{"compound": "zincblende indium(III) phosphide", "system": "(V_P + C_P) complex, charge +1, spin 1/2, about Cs symmetry, nucleus: In with 3 P at 2.52 Å, 4.43 Å from the atom with the most spin, mean of 2 alike", "method": "r²SCAN on HSE06 geometries", "remark": "this charge is never the stable one", "net spin within the atom's Voronoi cell [electrons]": 0.149}